Calculated properties

formula & symmetry & functional & result \\
\hline
Zn$_4$TeSe$_3$ & No. 215 & r²SCAN+rVV10 and r²SCAN & elastic stiffness constant C$_{11}$ 86.6 GPa; elastic stiffness constant C$_{12}$ 51.6 GPa; elastic stiffness constant C$_{44}$ 38.9 GPa \\
BaLaGa$_3$O$_7$ & No. 35 & r2SCAN & elastic stiffness constant C$_{44}$ 30.2 GPa; elastic stiffness constant C$_{55}$ 45.9 GPa; elastic stiffness constant C$_{66}$ 44.1 GPa \\
Sn(BF$_4$)F & No. 9 & r²SCAN+rVV10 and r²SCAN & elastic stiffness constant C$_{11}$ 74.0 GPa; elastic stiffness constant C$_{12}$ 16.4 GPa; elastic stiffness constant C$_{13}$ 18.5 GPa; elastic stiffness constant C$_{22}$ 22.3 GPa; elastic stiffness constant C$_{23}$ 12.3 GPa; elastic stiffness constant C$_{33}$ 23.0 GPa \\
VAs$_2$O$_7$ & No. 4 & r²SCAN+U and HSE06 & elastic stiffness constant C$_{46}$ -21.2 GPa \\